DFT results

compound & case & theory & remark & core-level C 1s binding-energy shift (relative to C bonded to 3 H and Al in gaseous AlMe3) [eV] \\
\hline
dehydrated amorphous SiO$_2$ with strained, exposed Si sites and 1.4 free OH/nm² & C atom (bonded to 3 H and Al; one of 2 alike) of intact adsorbed AlMe3, areal coverage of 0.69 per square nanometer & PBEsol ΔSCF on r2SCAN+rVV10 geometries & not checked against measurements; one small patch, and a learned potential made the glass; the surface is metastable, as it has a lower form; partly dissociated, with a bond stretched by over 18%; at best metastable, as a reacted form is lower & 0.18 \\